Simulation summary

KMoO6P in Fddd, orthorhombic
functional: r2SCAN meta-GGA
average K Bader charge: 0.91 e
average Mo Bader charge: 2.84 e
average P Bader charge: 3.88 e
average O Bader charge: -1.27 e

Ti2MnPdSb2 (titanium manganese palladium antimonide) in R3m, rhombohedral
functional: r2SCAN meta-GGA
average Ti Bader charge: 1.28 e
average Mn Bader charge: -0.31 e
average Pd Bader charge: -1.15 e
average Sb Bader charge: -0.56 e